DFT results

r²SCAN molecular dynamics predicts that one impact of a neutral 75 eV Ar atom on fluorinated monoclinic HfO$_2$($\bar{1}$11) with 18.3 × 10¹⁴ F atoms/cm² (incident along the normal, aimed at a point 0.1 Å from the middle of the widest gap between the top atoms, on a line that passes 1.73 Å from F 1.0 Å above the top and 1.85 Å from F 0.3 Å above the top, slab at 0 K, depths below the host's highest atom, negative above it) (remark: one trajectory, not a mean) has a projectile depth d(t = 0.7 fs) of -3.90 Å, a projectile depth d(t = 4.1 fs) of -3.25 Å, a projectile depth d(t = 7.5 fs) of -2.60 Å, a projectile depth d(t = 11 fs) of -1.95 Å, a projectile depth d(t = 14.5 fs) of -1.31 Å and a projectile depth d(t = 19.5 fs) of -0.67 Å. r²SCAN molecular dynamics gives one impact of a neutral 25 eV F atom on Si(100)-(2×1), with one F on each dimer atom (incident along the normal, on a line that passes 1.31 Å from Si 2.5 Å below the top and 0.63 Å from Si 3.9 Å below the top, slab at 0 K, depths below the host's highest atom, negative above it) (remark: the slab is thin for this impact; one trajectory, not a mean) a projectile depth d(t = 23.9 fs) of 0.30 Å, a projectile depth d(t = 27.7 fs) of 0.93 Å, a projectile depth d(t = 41.4 fs) of 2.94 Å, a projectile depth d(t = 58.6 fs) of 2.86 Å, a projectile depth d(t = 213.6 fs) of 3.59 Å and a projectile depth d(t = 344.8 fs) of 2.29 Å. r²SCAN molecular dynamics predicts that one impact of a neutral 50 eV Ar atom on F-bearing amorphous SiO$_2$, rearranged (0° (normal) incidence, 0.81 Å from F at the surface top and 1.47 Å from Si 1.3 Å below the top, 0 K, depth below the topmost host atom, negative for positions above it) (remark: one trajectory, not a mean; a learned potential made the glass) has a projectile depth d(t = 0.8 fs) of -3.11 Å, a projectile depth d(t = 5 fs) of -2.46 Å, a projectile depth d(t = 9.2 fs) of -1.82 Å, a projectile depth d(t = 13.6 fs) of -1.17 Å, a projectile depth d(t = 16.6 fs) of -0.80 Å and a projectile depth d(t = 18.9 fs) of -0.56 Å. r²SCAN molecular dynamics predicts that one impact of a neutral 25 eV Ar atom on F-bearing amorphous Al$_2$O$_3$, rearranged (polar angle 0°, aim offset 0.1 Å from the middle of the largest open gap between the top atoms, incoming line 0.39 Å from Al (1.4 Å below top) and 1.55 Å from O (0.9 Å below top), 0 K substrate, depths below the host's highest atom, negative above it) (remark: one trajectory, not a mean; a learned potential made the glass) has a projectile depth d(t = 55.5 fs) of -0.05 Å, a projectile depth d(t = 76.1 fs) of -0.49 Å, a projectile depth d(t = 118.1 fs) of -1.49 Å, a projectile depth d(t = 138.3 fs) of -1.98 Å, a projectile depth d(t = 158 fs) of -2.46 Å and a projectile depth d(t = 199.7 fs) of -3.46 Å. r²SCAN molecular dynamics gives one impact of a neutral 15 eV Ar atom on bare Ge(100), with buckled dimers (p(2×2)) (incident along the normal, on a line that passes 1.00 Å from Ge 1.6 Å below the top and 1.57 Å from Ge 3.0 Å below the top, slab at 0 K, depths below the host's highest atom, negative above it) (remark: one trajectory, not a mean) a projectile depth d(t = 1.3 fs) of -2.64 Å, a projectile depth d(t = 8.9 fs) of -1.99 Å, a projectile depth d(t = 16.6 fs) of -1.34 Å, a projectile depth d(t = 24.4 fs) of -0.69 Å, a projectile depth d(t = 33 fs) of -0.06 Å and a projectile depth d(t = 39.2 fs) of 0.30 Å. r²SCAN molecular dynamics gives one impact of a neutral 25 eV Ar atom on single free layer of graphene (incidence: normal, aim offset: 0.1 Å from center of widest top-layer gap, impact parameters: 1.32 Å (C, top) and 1.36 Å (C, top), slab: 0 K, depth origin: highest host atom (negative = above)) (remark: one trajectory, not a mean) a projectile depth d(t = 1.2 fs) of -3.17 Å, a projectile depth d(t = 7.1 fs) of -2.52 Å, a projectile depth d(t = 13.2 fs) of -1.87 Å, a projectile depth d(t = 20.4 fs) of -1.25 Å, a projectile depth d(t = 22.3 fs) of -1.13 Å and a projectile depth d(t = 48 fs) of -1.14 Å. r²SCAN molecular dynamics predicts that one impact of a neutral 50 eV Ar atom on TiN(100) surface without adsorbates (θ = 0°, aim point 0.1 Å from the topmost Ti, impact parameter 0.10 Å to an Ti at depth 0.2 Å and 0.10 Å to an N at depth 2.2 Å, T = 0 K, depth positive below the host's top atom, negative above) (remark: one trajectory, not a mean) has a projectile depth d(t = 0.8 fs) of -4.07 Å, a projectile depth d(t = 5 fs) of -3.42 Å, a projectile depth d(t = 9.2 fs) of -2.77 Å, a projectile depth d(t = 13.4 fs) of -2.12 Å, a projectile depth d(t = 17.7 fs) of -1.48 Å and a projectile depth d(t = 21.9 fs) of -1.01 Å. r²SCAN molecular dynamics gives one impact of a neutral 50 eV Ar atom on bare Cu(111) (incident along the normal, on a line that passes 1.39 Å from Cu at the top and 1.43 Å from Cu at the top, slab at 0 K, depths below the host's highest atom, negative above it) (remark: one trajectory, not a mean) a projectile depth d(t = 0.8 fs) of -3.72 Å, a projectile depth d(t = 5 fs) of -3.07 Å, a projectile depth d(t = 9.2 fs) of -2.42 Å, a projectile depth d(t = 13.4 fs) of -1.77 Å, a projectile depth d(t = 17.8 fs) of -1.12 Å and a projectile depth d(t = 22.7 fs) of -0.49 Å.